Within r2SCAN+rVV10, perovskite-phase SrTiO3 with 1 bismuth and 1 sodium co-substituted for strontium in every 8 formula units (zero-stress geometry in P1, lowest-energy atomic arrangement found, axes chosen so that apc ≤ bpc ≤ cpc) (remark: this method missed its lab check; functionals give different space groups; the cell is polar, so this may be a frozen ferroelectric's response; its force constants are noisier than usual; omits the quantum motion that keeps real SrTiO3 non-polar) is found to have a soft TO mode frequency for E ∥ a of 36 cm-1, an ω_soft (E ∥ b) of 25 cm-1, a soft phonon frequency for polarization along c of 54 cm-1, a proportion of the ionic dielectric response along a arising from the soft phonon of 0.14, a fraction of the b-axis ionic permittivity due to the soft mode of 0.79 and a ratio of the soft-mode dielectric strength to the ionic permittivity along c of 0.33.
Within DFT (LDA), perovskite SrZrO3 with 2 N substituting for O and 1 O vacancy per 8 formula units (zero-stress geometry in P1, lowest-energy atomic arrangement found, axes chosen so that apc ≤ bpc ≤ cpc) (remark: the same calculation in r2SCAN+rVV10 missed its lab check; the cell is polar, so this may be a frozen ferroelectric's response) is found to have a soft TO mode frequency for E ∥ a of 36 cm-1, an ω_soft (E ∥ b) of 101 cm-1, a soft phonon frequency for polarization along c of 36 cm-1, a proportion of the ionic dielectric response along a arising from the soft phonon of 0.09, a fraction of the b-axis ionic permittivity due to the soft mode of 0.06 and a ratio of the soft-mode dielectric strength to the ionic permittivity along c of 0.21.
In-doped rutile TiO2 with 2 In replacing Ti and 1 O vacancy per 24 formula units (most stable ordering identified (P1), optimized at zero stress, undistorted rutile axes labeled so that a ≤ b) was studied in r2SCAN+rVV10 (remark: this method missed its lab check; the rutile cell can't hold a distortion that may lower it; the cell is polar, so this may be a frozen ferroelectric's response; undoped rutile TiO2 comes out much too soft), where its soft TO mode frequency for E ∥ a equals 34 cm-1, its ω_soft (E ∥ b) equals 34 cm-1, its soft phonon frequency for polarization along c equals 59 cm-1, its proportion of the ionic dielectric response along a arising from the soft phonon equals 0.56, its fraction of the b-axis ionic permittivity due to the soft mode equals 0.53 and its ratio of the soft-mode dielectric strength to the ionic permittivity along c equals 0.27.
16-formula-unit rock-salt MgO supercell with 1 Ti_Mg and 1 V_Mg (lowest-energy config. found, stress = 0, SG I4/mmm, pseudocubic a ≤ b ≤ c) was studied in DFT (LDA) (remark: the same calculation in r2SCAN+rVV10 missed its lab check), where its soft TO mode frequency for E ∥ a equals 243 cm-1, its ω_soft (E ∥ b) equals 243 cm-1, its soft phonon frequency for polarization along c equals 330 cm-1, its proportion of the ionic dielectric response along a arising from the soft phonon equals 0.19, its fraction of the b-axis ionic permittivity due to the soft mode equals 0.19 and its ratio of the soft-mode dielectric strength to the ionic permittivity along c equals 0.32.
Within DFT-PBEsol, layered-perovskite (Ruddlesden–Popper) Sr5Ti4O13 with 2 Ti→Al substitutions and 1 O vacancy per 2 formula units (lowest-energy arrangement found, stress-free, in C2, axes from the undistorted RP structure with a ≤ b) (remark: the same calculation in r2SCAN+rVV10 missed its lab check; the cell is polar, so this may be a frozen ferroelectric's response) is found to have a soft TO mode frequency for E ∥ a of 59 cm-1, an ω_soft (E ∥ b) of 59 cm-1, a soft phonon frequency for polarization along c of 170 cm-1, a proportion of the ionic dielectric response along a arising from the soft phonon of 0.12, a fraction of the b-axis ionic permittivity due to the soft mode of 0.14 and a ratio of the soft-mode dielectric strength to the ionic permittivity along c of 0.29.
Within r2SCAN+rVV10, perovskite SrTiO3 with 1 Ba for Sr and 1 Hf for Ti in 8 formula units (one quasi-random cell, stress-free, space group R3, pseudocubic axes a ≤ b ≤ c) (remark: this method missed its lab check; the cell is polar, so this may be a frozen ferroelectric's response; omits the quantum motion that keeps real SrTiO3 non-polar) is found to have a soft TO mode frequency for E ∥ a of 158 cm-1, an ω_soft (E ∥ b) of 158 cm-1, a soft phonon frequency for polarization along c of 158 cm-1, a proportion of the ionic dielectric response along a arising from the soft phonon of 0.14, a fraction of the b-axis ionic permittivity due to the soft mode of 0.14 and a ratio of the soft-mode dielectric strength to the ionic permittivity along c of 0.14.
a coherent periodic TiO2/HfO2 multilayer in the anatase structure with (001)-oriented layers (alternating layers 2 and 1 cation planes thick, no external stress, C2/c structure, ideal anatase setting with a ≤ b) was studied in DFT (LDA) (remark: the same calculation in r2SCAN+rVV10 missed its lab check), where its soft TO mode frequency for E ∥ a equals 227 cm-1, its ω_soft (E ∥ b) equals 227 cm-1, its soft phonon frequency for polarization along c equals 231 cm-1, its proportion of the ionic dielectric response along a arising from the soft phonon equals 0.13, its fraction of the b-axis ionic permittivity due to the soft mode equals 0.13 and its ratio of the soft-mode dielectric strength to the ionic permittivity along c equals 0.11.
Ruddlesden-Popper Sr5Ti4O13 with 1 La for Sr and 1 Na for Sr in 2 formula units (lowest arrangement found, stress-free, space group C2, the ideal Ruddlesden-Popper cell's axes a ≤ b) was studied in DFT (LDA) (remark: the same calculation in r2SCAN+rVV10 missed its lab check; functionals disagree on whether it's polar; the cell is polar, so this may be a frozen ferroelectric's response; its symmetry isn't settled), where its soft TO mode frequency for E ∥ a equals 98 cm-1, its ω_soft (E ∥ b) equals 19 cm-1, its soft phonon frequency for polarization along c equals 138 cm-1, its proportion of the ionic dielectric response along a arising from the soft phonon equals 0.24, its fraction of the b-axis ionic permittivity due to the soft mode equals 0.30 and its ratio of the soft-mode dielectric strength to the ionic permittivity along c equals 0.17.
anatase TiO2 with 2 In for Ti and 1 W for Ti in 16 formula units (lowest arrangement found, stress-free, space group C2, the ideal anatase cell's axes a ≤ b) was studied in DFT-PBEsol (remark: the same calculation in r2SCAN+rVV10 missed its lab check; the cell is polar, so this may be a frozen ferroelectric's response), where its soft TO mode frequency for E ∥ a equals 234 cm-1, its ω_soft (E ∥ b) equals 234 cm-1, its soft phonon frequency for polarization along c equals 317 cm-1, its proportion of the ionic dielectric response along a arising from the soft phonon equals 0.24, its fraction of the b-axis ionic permittivity due to the soft mode equals 0.24 and its ratio of the soft-mode dielectric strength to the ionic permittivity along c equals 0.30.
Within DFT (LDA), (Sc, W) co-doped rutile TiO2 with 2 Sc and 1 W on Ti sites in 16 formula units (lowest-energy configuration found, relaxed to zero stress, space group Cm, parent rutile axes with a ≤ b) (remark: the same calculation in r2SCAN+rVV10 missed its lab check; the rutile cell can't hold a distortion that may lower it; functionals disagree on how polar it is; the cell is polar, so this may be a frozen ferroelectric's response; undoped rutile TiO2 comes out much too soft) is found to have a soft TO mode frequency for E ∥ a of 51 cm-1, an ω_soft (E ∥ b) of 51 cm-1, a soft phonon frequency for polarization along c of 42 cm-1, a proportion of the ionic dielectric response along a arising from the soft phonon of 0.30, a fraction of the b-axis ionic permittivity due to the soft mode of 0.30 and a ratio of the soft-mode dielectric strength to the ionic permittivity along c of 0.79.